DFT results

r2SCAN+rVV10 run on bare Ru(0001), HfCl4 adsorbed on a full inhibitor layer of N,N-dimethylaniline (bound by PhNMe2 → C8H10N* + ½ H2; 1.9 per nm²), less one molecule per cell,, 1.57 nm² cell finished: shortest adsorbate–surface Hf–Ru distance (Hf of the adsorbate, Ru of the surface) = 2.50 angstrom, shortest adsorbate–surface Cl–Ru distance (Cl of the adsorbate, Ru of the surface) = 2.49 angstrom, Δz of the precursor's Hf from the undisturbed layer's top heavy atom, positive above it = -1.0 angstrom, net QTAIM (Bader) charge of the adsorbed species = -0.57 e